Calculated properties

compound, space group, system, method, remark, formation energy [eV/atom]
cubic SrCaHfTiO6, "F-43m, No. 216", -, DFT (PBEsol), doubtful: it includes the strain energy of another functional's geometry, -3.3
tetragonal Mg2ZnN2, "I4/mmm, No. 139", -, DFT (PBE), -, -0.6
InAlN2, I-42d, -, DFT-LDA, doubtful: it includes the strain energy of another functional's geometry, -1.0
In3Ga2AlSb6, Cm, -, DFT (PBE), doubtful: it includes the strain energy of another functional's geometry, -0.1
rhombohedral In3GaO6, "R-3, No. 148", "ordering with R-3 symmetry, 12% of pairs unlike", DFT-LDA, doubtful: it includes the strain energy of another functional's geometry, -1.9
monoclinic Zr2Si2SO7, "Cm, No. 8", -, DFT (PBE), -, -2.7
orthorhombic HgTiO2Cl2, "Pmm2, No. 25", -, vdW-DF-cx, -, -1.8
tetragonal Li2Fe2PAs, "P4mm, No. 99", -, DFT (PBE), doubtful: it includes the strain energy of another functional's geometry, -0.5
orthorhombic TiHf2VO8, "Pmmm, No. 47", -, DFT-LDA, -, -3.5
Mn3Fe2Ni5, P4/mmm, -, DFT (PBE), -, 0.0
HfTiN2, P4/mmm, -, DFT-LDA, -, -2.1
trigonal Be2Hg3Zn3S8, "P3m1, No. 156", -, DFT (PBE), -, -0.5
trigonal HfSiC2, "P3m1, No. 156", -, DFT (PBEsol), -, -0.1
LuMn4Al8, I4/mmm, -, revPBE, -, -0.3
monoclinic LuScAl4O8, "C2/m, No. 12", -, DFT (PBEsol), -, -2.9
InGaAlSb3, P3m1, -, DFT (PBE), -, -0.1